Computed values

| Formula | Symmetry | Method | Result |
|---|---|---|---|
| AgNi(O2)2 | P-1 | HSE | sizes of the largest moments within atomic spheres (Ni) 1.66 μB; sizes of the largest moments within atomic spheres (Ag) 0.40 μB |
| calcium platinum germanide (Ca2PtGe) | Amm2 | r²SCAN | interband ε2 (3 eV) 9.1; interband ε2 (5 eV) 6.0 |
| intermetallic Ba3Zn11 | Immm | r²SCAN | states at the Fermi level per eV per atom of its element (Ba 5d) 0.97; states at the Fermi level per eV per atom of its element (Zn 3d) 0.007 |
| CsUTeO6 | Imma | r²SCAN | mean Bader basin volume (Cs) 39.2 Å³; mean Bader basin volume (U) 15.4 Å³; mean Bader basin volume (Te) 8.4 Å³; mean Bader basin volume (O) 15.7 Å³ |